| Crystal | Symmetry | System | Theory | Result |
|---|---|---|---|---|
| trigonal Ag1 Mg1 S3 Y1 | P3m1, #156 | gap: HSE06, wavelength: 589, thickness: 500 | an independent-particle absorption spectrum (PBEsol, shifted to HSE06's gap) | theoretical optical absorption edge minus bandgap 0.50 eV; optical constant n at 589 nm 2.56; birefringence Δn at 589 nm 0.018 |
| tetragonal Ag1 Br4 Cl2 Cs2 Ge1 | I4/mmm, #139 | - | r2SCAN | α²F-weighted log-average phonon energy from r2SCAN 5.4 meV; λ_L (clean limit, r2SCAN) 138 nm; clean-limit coherence length (r2SCAN) 42 nm; superconducting gap variation over the Fermi surface (r2SCAN) 29 %; λ_ep⟨(ħω)²⟩ with the r²SCAN functional 81 meV² |